formula, symmetry, functional, result
V3Sr2O9, "Cc, monoclinic", r2SCAN+U, mean electron mass 3.50 electron masses
URaS3, "Pnma, orthorhombic", r2SCAN+rVV10, field gradient Vzz (Ra) -8.40 ×10²¹ V/m²; field gradient's asymmetry (Ra) 0.85
Pt5IrLa6, "C2/m, monoclinic", r²SCAN, mean Bader charge (La) 1.54 e; mean Bader charge (Ir) -1.73 e; mean Bader charge (Pt) -1.50 e
FeFrS2, "C2/c, monoclinic", r2SCAN+rVV10, energy of formation -1.06 eV per atom
AmNpO5, "C2/c, monoclinic", r²SCAN, effective density of valence states at 300 K 4.5e+19 per cm³; distance to the next valence band of its spin 0.26 eV; distance to the valence top of the other spin 0.30 eV
PdBaP2, "Amm2, orthorhombic", r2SCAN+rVV10, width of hyperbolic range 0.00 eV; mean interband ε2 from 800 to 2500 nm 7.0
ordered RhGe0.5Si0.5, "P21/m, monoclinic", r²SCAN, "electrons per atom (filled shells, Rh 4d) 8.4; band centre from the Fermi level (filled shells, Rh 4d) -3.03 eV; electrons per atom (filled shells, Ge 4s) 1.4; band centre from the Fermi level (filled shells, Ge 4s) -9.09 eV; electrons per atom (filled shells, Ge 4p) 2.6; band centre from the Fermi level (filled shells, Ge 4p) -3.96 eV"
SnHgBa, "P63/mmc, hexagonal", r²SCAN, plasmonic quality −ε1/ε2 at 633 nm 0.43; sunlight absorbed by an opaque piece 49 %; daylight through a 10 nm film 38 %; width of hyperbolic range 0.00 eV; mean interband ε2 from 800 to 2500 nm 24
GaZn2Rh4Ge, "P4/mmm, tetragonal", r²SCAN, states at the Fermi level per eV per atom of its element (Rh 4d) 0.24; states at the Fermi level per eV per atom of its element (Zn 3d) 0.008; states at the Fermi level per eV per atom of its element (Ga 4s) 0.022; states at the Fermi level per eV per atom of its element (Ga 4p) 0.089; states at the Fermi level per eV per atom of its element (Ge 4s) 0.017; states at the Fermi level per eV per atom of its element (Ge 4p) 0.12
RbBi2Br7, P-1, r2SCAN+rVV10, elastic constant (C11) 20.7 GPa; elastic constant (C12) 11.4 GPa; elastic constant (C13) 11.7 GPa; elastic constant (C22) 24.7 GPa; elastic constant (C23) 12.1 GPa; elastic constant (C33) 26.5 GPa
Ta2InBiO8, "P-1, triclinic", r²SCAN, field gradient Vzz (Bi) -21.5 ×10²¹ V/m²; field gradient's asymmetry (Bi) 0.94; quadrupole coupling size (Bi) 220 MHz; highest NQR line (Bi) 33.8 MHz; field gradient Vzz (In) 6.15 ×10²¹ V/m²; field gradient's asymmetry (In) 0.94
AuCs4I2Cl, "P2/m, monoclinic", r2SCAN+rVV10, theoretical least direct gap with spin-orbit coupling 3.51 eV
La3Sn2O, Pnma, r²SCAN, mean Bader charge (La) 1.60 e; mean Bader charge (Sn) -1.70 e; mean Bader charge (O) -1.39 e
Y8SbP3Te4, "R-3m, rhombohedral", r2SCAN+rVV10, states at the Fermi level per eV per atom of its element (Y 4d) 0.58; states at the Fermi level per eV per atom of its element (Sb 5s) 0.003; states at the Fermi level per eV per atom of its element (Sb 5p) 0.083; states at the Fermi level per eV per atom of its element (P 3p) 0.051; states at the Fermi level per eV per atom of its element (Te 5s) 0.003; states at the Fermi level per eV per atom of its element (Te 5p) 0.080
AuPtScY, "P4mm, tetragonal", r²SCAN, reflectance (450 nm) 23 %; reflectance (550 nm) 42 %; reflectance (633 nm) 52 %; reflectance (650 nm) 55 %
LaCoIn2Te, P4/mmm, r2SCAN+rVV10, resistivity times mean free path along worst axis 53.3 ×10⁻¹⁶ Ω m²